DFT results

At the r2SCAN meta-GGA level, As on O's site in cubic SrTiO3 (Pm-3m) shows a minimum As–O interatomic distance in charge state +7 of 1.70 Å, a displacement of As from the lattice site in charge state +7 of 1.23 Å, a minimum As–O interatomic distance in charge state +6 of 1.80 Å, a displacement of As from the lattice site in charge state +6 of 1.95 Å and a displacement of As from the lattice site in charge state +5 of 1.98 Å.